formula	symmetry	system	theory	remark	result	lab value
LaRuZn	P-62m	(10-10) surface, 18.0 Å film	MS-B86bl	-	work function 2.66 eV	-
AlGa5As4Sb2	No. 25	neutral As vacancy (site 2 of 4), 24-atom cell	hybrid DFT (HSE06)	-	calculated gap between filled and empty levels 0.000 eV	-
SnI2 (tin iodide)	No. 12	nanosheet, 2 layers	rVV10	-	calculated band gap 1.88 eV	bulk SnI2 (C2/m): band gap 2.4 eV
ScAl2	P6/mmm	(11-20) surface, 11.1 Å film	hybrid DFT (HSE06)	-	work function 4.28 eV	-
La3SnSb2 (lanthanum tin antimonide)	No. 71	-	DFT (r2SCAN)	-	lattice constant a 4.571 Å; lattice constant b 6.556 Å; lattice constant c 14.18 Å; density 6.090 g/cm³; mean distance to the nearest neighbour 3.260 Å; shortest distance between two atoms 3.251 Å	-
Zn4STeSe2	Pm	-	GW (G0W0 from PBE)	-	median energy of the optical transitions 6.264 eV	-
ScAl5N6	P31m	-	HLE16	-	hole mass (harmonic mean over directions) 1.908 m_e	-
YAuAgIn intermetallic	-	(110) surface slab, about 10 Å thick	DFT (r2SCAN)	-	work function 3.86 eV	-
TiVRhGa intermetallic	No. 216	(1 1 0) face, 8.6 Å film	r²SCAN+D3(BJ)-ATM	-	surface energy 2.45 J/m²	-
MgCd5Hg2Te8 (magnesium cadmium mercury telluride)	No. 6	neutral Te vacancy (site 1 of 8), 32-atom cell	DFT (r2SCAN)	-	density of states within about 0.4 eV of the Fermi level 0.143 states/eV per atom	-
Hg2CuBS4	No. 82	-	r²SCAN+rVV10	-	calculated band gap 0.46 eV	-
Zr2HfS2Te2Se2	No. 8	-	r²SCAN+D3(BJ)	-	density 5.821 g/cm³; mean distance to the nearest neighbour 2.649 Å; lattice constant a 14.40 Å; lattice constant b 3.772 Å; lattice constant c 9.211 Å; β of the conventional cell 107.2 °	-
CrCo5As (chromium cobalt arsenide)	No. 123	Rh dopant on a Co site (12-fold site), 1 in 20	WC	doubtful	density of states within about 0.4 eV of the Fermi level 1.092 states/eV per atom; spin polarisation near the Fermi level -49.35 %; net spin moment of the cell 6.078 μB; largest spin moment on one atom 1.401 μB	-
WVO4 (tungsten vanadium oxide)	No. 31	(0 1 0) face, 9.4 Å film	SevenNet-0 (machine-learned potential)	-	surface energy 1.15 J/m²	-
AmAs (americium arsenide)	No. 225	-	DFT (r2SCAN)	-	density of states within about 0.4 eV of the Fermi level 2.200 states/eV per atom; spin polarisation near the Fermi level 91.25 %; shear modulus (Hill average) 40.78 GPa; Young's modulus (Hill average) 100.3 GPa; elastic constant C11 159.8 GPa; elastic constant C12 12.71 GPa	-
Sc2NiGa intermetallic	No. 123	neutral Ni-on-Ga antisite defect, 32-atom cell	DFT (r2SCAN)	-	mean outward shift of the defect site's first shell of neighbours -0.031 Å; largest shift of a host atom 0.066 Å	-
Fe3CoNi12	P4/mmm	-	PBEsol+DMFT	-	largest lasting moment of a d shell in the paramagnet 2.545 μB; largest instantaneous moment of a d shell 2.759 μB	-
Cd3HgS2Se2	R3m	-	N12	-	hole mass (harmonic mean over directions) 0.143 m_e	-
Ca2IrPdZn intermetallic	No. 44	(1 0 0) face, 4.2 Å film	r²SCAN-L	doubtful: it includes the strain energy of another functional's geometry	surface energy 1.03 J/m²	-
HfNbTe4 (hafnium niobium telluride)	No. 164	Bi dopant on a Nb site, 1 in 4	r²SCAN+D3(BJ)	-	density of states within about 0.4 eV of the Fermi level 0.395 states/eV per atom	-
NaUO4 (sodium uranium oxide)	No. 166	neutral U vacancy, 24-atom cell	DFT (PBEsol)	-	largest shift of a host atom 1.212 Å	-
MgNiZn11 intermetallic	No. 2	neutral O interstitial defect, 26-atom cell	optB88-vdW	-	density of states within about 0.4 eV of the Fermi level 0.290 states/eV per atom	-
LaZrNbN3	P21/m	(010) surface, 9.9 Å film	r²SCAN+SOC	doubtful: it includes the strain energy of another functional's geometry	surface energy 1.91 J/m²	-
Ti5In2N3	R-3m	Bi substituting for In, 1 in 8	DFT (r2SCAN)	-	density of states within about 0.4 eV of the Fermi level 0.537 states/eV per atom	-